First-principles data

crystal, symmetry, system, functional, remark, result
LaInO3, R-3c, -, RPA@r2SCAN, -, enthalpy of formation -2.73 eV atom⁻¹
Ga2Ca3As4, C2/c, -, LDA, doubtful: it includes the strain energy of another functional's geometry, enthalpy of formation -0.88 eV atom⁻¹
Ge5C3, Cm, "+2% biaxial strain in the (001) plane, other dimensions held", PBEsol, -, DOS within ~0.2 eV of E_F 0.124 states/eV per atom
PdKCsI3Cl, Pm, -, HSE06, -, crystal density 3.740 g/cm³; average nearest-neighbor distance ⟨d_NN⟩ 2.786 Å; a 7.811 Å; b-axis lattice constant 4.750 Å; c lattice constant 8.359 Å; conventional unit cell angle β 96.15 deg
SnZnCo2, I4/mmm, -, HSE06, -, calculated VBM–CBM gap 0.00 eV
cesium alanate, F-43m, -, PET-OMAD-S (machine-learned potential), -, V/N 19.7 Å3/atom
Cd3Zn3S2Te4, Cm, +1.5% biaxial strain in the (001) plane, LC-ωPBE, -, calculated smallest valence-to-conduction band gap at the same k-point 5.913 eV
Ir3Ru, P4/mmm, in the FeIr3 lattice, MACE-MPA-0 (machine-learned potential), -, maximum zone-centre phonon frequency ω_max of the modelled cell 218.9 cm-1